{"compound": "Sn2TeSe2", "space_group": "Immm", "method": "r2SCAN+rVV10", "field gradient Vzz (Sn) [×10²¹ V/m²]": 8.66, "field gradient's asymmetry (Sn)": 0.11, "field gradient Vzz (Te) [×10²¹ V/m²]": -54.3, "field gradient's asymmetry (Te)": 0.34, "field gradient Vzz (Se) [×10²¹ V/m²]": -10.2, "field gradient's asymmetry (Se)": 0.14}
{"compound": "Hf-Zr-Bi compound Hf3ZrBi4", "space_group": "Pmmn", "method": "r2SCAN+rVV10", "states at Fermi level with spin-orbit coupling [per eV per atom]": 0.57}
{"compound": "Nb-Bi compound Nb5Bi4", "space_group": "I4/m", "method": "r2SCAN", "reflectance (450 nm) [%]": 47, "reflectance (550 nm) [%]": 49, "reflectance (633 nm) [%]": 52, "reflectance (650 nm) [%]": 53}
{"compound": "CaPb4Se5 (calcium lead selenide)", "space_group": "I4/mmm", "method": "HSE06", "calculated least direct gap [eV]": 1.14, "calculated band gap with spin-orbit coupling [eV]": 0.51, "calculated least direct gap with spin-orbit coupling [eV]": 0.51}
{"compound": "Mg-Ru-In compound MgRuIn4", "space_group": "I4/mcm", "method": "r2SCAN", "resistivity times mean free path along worst axis [×10⁻¹⁶ Ω m²]": 17.8}
{"compound": "K3InP2 (potassium indium phosphide)", "space_group": "Ibam", "method": "r2SCAN+rVV10", "gap slope with pressure [meV/GPa]": 166, "calculated gap slope with log volume [eV]": -3.35, "calculated least direct gap slope with log volume [eV]": -3.35, "hydrostatic bulk modulus [GPa]": 20.2}
{"compound": "InSe (indium selenide)", "space_group": "C2/m", "method": "r2SCAN+rVV10", "elastic constant (C46) [GPa]": -7.0}
{"compound": "Ba3HfTi2O9 (barium hafnium titanium oxide)", "space_group": "P-3m1", "method": "r2SCAN + spin-orbit coupling", "r2SCAN gap with the coupling [eV]": 2.57}
{"compound": "Bi4BaO6Br2", "space_group": "I4/mmm", "method": "r2SCAN+rVV10", "shear modulus [GPa]": 28.9, "Young's modulus [GPa]": 72.1, "Poisson ratio": 0.25, "density [g/cm³]": 8.03, "hydrostatic bulk modulus [GPa]": 37.1, "universal anisotropy index": 1.9}
{"compound": "BaAg3In4", "space_group": "P4/mmm", "method": "r2SCAN", "interband ε2 (0.5 eV)": 48, "interband ε2 (0.75 eV)": 41, "interband ε2 (1 eV)": 43, "interband ε2 (1.25 eV)": 40, "interband ε2 (1.5 eV)": 32, "interband ε2 (2 eV)": 9.4}
{"compound": "Na5OsO6", "space_group": "C2/m", "method": "r2SCAN shifted to the HSE06 gap", "refractive index at 589 nm (along b)": 0.18, "refractive index at 589 nm (at 6° from a)": 1.62, "refractive index at 589 nm (nearly perpendicular to the ab plane)": 2.25}
{"compound": "Ca-Pd-Ga compound CaPd2Ga3", "space_group": "P6/mmm", "method": "r2SCAN", "unscreened plasma energy of free electrons [eV]": 4.38, "least unscreened plasma energy over polarisations [eV]": 3.80, "lowest plasmon [eV]": 13.55, "plasmonic quality −ε1/ε2 at 633 nm": 0.84, "sunlight absorbed by an opaque piece [%]": 31, "daylight through a 10 nm film [%]": 32}